Calculated properties

1. O interstitial near the amorphous Al₂O₃/bixbyite In₂O₃(001) interface, 0.0 Å into the amorphous Al2O3 from interface 2, bonded to 2 Al + 1 O at charge +2, bonded to 4 In at charge -2: TASK (remark: one site in one model; a metastable level in HSE06; the defect moves or rebonds away from this site; its depth differs with its charge; the same calculation in HSE06 missed its lab check) ε(-1/-2) relative to the valence band maximum of bixbyite In₂O₃ 1.27 eV